According to DFT-r2SCAN, the (110) surface of Gd3Sn7 (Cmmm) (ending in Sn over Gd, Sn and Sn and, on the other side, ending in Sn over Gd, Sn, Sn, Gd, Sn and Sn) has a mean surface energy of 0.81 J/m² and a mean tensile surface stress averaged over directions of 1.5 N/m.
At the DFT-r2SCAN level, a (112)-oriented surface of tetragonal Rb2KScF6 (I4/m, No. 87) (terminated by 2 F over F, from the bulk band edges) shows an electron affinity of 0.82 eV.